First-principles data

Crystal	Space group	Theory	Result
monoclinic HfSnGe2O7	C2	DFT-r2SCAN	hole mass 2° off [101] 1.2 m_0; hole mass along the b-axis 3.8 m_0; hole mass 20° off [10−1] 7.6 m_0
Na2PbVBr6	R3	r²SCAN+U+rVV10	mh (∥ ab) 7.4 m_0; effective mass of holes in the c direction 5.6 m_0
monoclinic Li3In(PO4)2	C2/m	DFT-r2SCAN	hole mass along the b-axis 1.3 m_0; hole effective mass at 4° from the normal to the ab plane 2.6 m_0; hole band mass in a direction inclined at 4° to [100] 6.3 m_0
trigonal rubidium actinium chromium oxide RbAcCr2O8	P-3m1	DFT-r2SCAN	mh (∥ ab) 3.2 m_0; effective mass of holes in the c direction 18 m_0
rhombohedral magnesium cobalt tungsten oxide Mg2CoWO6	R3	r²SCAN+U	mh (∥ ab) 5.0 m_0; effective mass of holes in the c direction 16 m_0
NaAgZnF4	Imma	DFT-r2SCAN	effective mass of holes in the c direction 4.2 m_0; effective mass of holes in the a direction 5.2 m_0; hole mass along the b-axis 38 m_0
monoclinic magnesium manganese chromium oxide MgMn3CrO8	C2/m	r²SCAN+U	hole effective mass at 27° from the normal to the ab plane 1.1 m_0; hole mass along the b-axis 2.2 m_0; hole mass 6° off [10−1] 11 m_0
orthorhombic Ti3O3N2	Cmcm	DFT-r2SCAN	effective mass of holes in the c direction 0.78 m_0; effective mass of holes in the a direction 0.79 m_0; hole mass along the b-axis 1.7 m_0
orthorhombic RaGeN2	Cmce	DFT-r2SCAN	effective mass of holes in the c direction 1.0 m_0; effective mass of holes in the a direction 1.3 m_0; hole mass along the b-axis 7.1 m_0
Tl2BaP4O12	I-4	DFT-r2SCAN	mh (∥ ab) 1.8 m_0; effective mass of holes in the c direction 2.6 m_0
tetragonal MnOF	P4_12_12	r²SCAN+U	mh (∥ ab) 8.8 m_0; effective mass of holes in the c direction 3.2 m_0
rhombohedral sodium indium vanadium chloride Na3In3VCl8	R-3m	r²SCAN+U+rVV10	mh (∥ ab) 7.0 m_0; effective mass of holes in the c direction 2.5 m_0
monoclinic cesium actinium neptunium selenide Cs2Ac2NpSe6	C2/m	r²SCAN+rVV10	hole mass along the b-axis 1.6 m_0; effective mass of holes in the a direction 4.7 m_0
triclinic yttrium chromium oxide Y2Cr3O12	P-1	DFT-r2SCAN	effective mass of holes at 18° to the ac-plane normal 3.0 m_0; hole band mass in a direction inclined at 18° to [100] 18 m_0
C4H3NO4S4	P21/c	r²SCAN+rVV10	hole mass 18° off [10−1] 1.9 m_0; hole mass 12° off [101] 2.5 m_0; hole mass along the b-axis 31 m_0
monoclinic InCrO4F	C2/m	DFT-r2SCAN	hole mass along the b-axis 2.9 m_0; hole effective mass at 2° from the normal to the ab plane 3.4 m_0; hole band mass in a direction inclined at 2° to [100] 12 m_0
Li3Mg5PbBi3	R3m	r²SCAN+rVV10	mh (∥ ab) 0.32 m_0; effective mass of holes in the c direction 12 m_0
Cs3SrMn2Cl9	P-3m1	r²SCAN+U+rVV10	mh (∥ ab) 6.6 m_0; effective mass of holes in the c direction 20 m_0
monoclinic BN2S2OF7	P2_1/m	r²SCAN+rVV10	hole mass 3° off [101] 11 m_0; hole mass along the b-axis 14 m_0
triclinic (NH4)2SnP4O13	P-1	r²SCAN+rVV10	effective mass of holes at 12° to the b-axis 20 m_0
trigonal LuGaTeO6	P312	DFT-r2SCAN	mh (∥ ab) 8.7 m_0; effective mass of holes in the c direction 3.0 m_0
trigonal Hg3GeSe2F6	P-3m1	r²SCAN+rVV10	mh (∥ ab) 2.4 m_0; effective mass of holes in the c direction 3.0 m_0
orthorhombic lanthanum yttrium zirconium oxide LaYZr2O7	Imma	DFT-r2SCAN	hole mass along the b-axis 1.3 m_0; effective mass of holes in the a direction 2.0 m_0; effective mass of holes in the c direction 2.3 m_0
triclinic C10H4Cl5NO2S	P-1	r²SCAN+rVV10	hole mass 8° off [10−1] 2.9 m_0; hole mass 25° off [1−11] 11 m_0; hole mass 20° off [111] 27 m_0
tetragonal K3Np2O5F2	I4/mmm	DFT-r2SCAN	mh (∥ ab) 5.2 m_0
orthorhombic lithium mercury chloride LiHgCl3	Cmc2_1	r²SCAN+rVV10	effective mass of holes in the c direction 1.9 m_0; effective mass of holes in the a direction 3.4 m_0; hole mass along the b-axis 6.8 m_0
monoclinic PtTeICl	P2_1/m	r²SCAN+rVV10	hole mass 3° off [10−1] 1.5 m_0; hole effective mass perpendicular to that direction 0.42 m_0
monoclinic zinc platinum chloride ZnPtCl6	C2	r²SCAN+rVV10	hole mass 15° off [101] 1.1 m_0; hole mass 15° off [10−1] 1.9 m_0; hole mass along the b-axis 20 m_0
rhombohedral Ni3Sn2V(PO4)6	R3	r²SCAN+U	mh (∥ ab) 40 m_0
monoclinic ZnInBrCl2	P2_1/m	r²SCAN+rVV10	hole eff. mass (3° from c) 0.79 m_0; hole mass along the b-axis 2.5 m_0; hole effective mass mh* at 3° from the (100) normal 3.0 m_0
triclinic C20H10Cl2N2O2	P-1	r²SCAN+rVV10	hole mass 8° off [1−11] 16 m_0; hole effective mass mh* at 29° from the (100) normal 30 m_0; hole mass 23° off [1−10] 48 m_0
Cs2CdP2O7	Pnma	DFT-r2SCAN	hole mass along the b-axis 2.4 m_0; effective mass of holes in the c direction 43 m_0; effective mass of holes in the a direction 49 m_0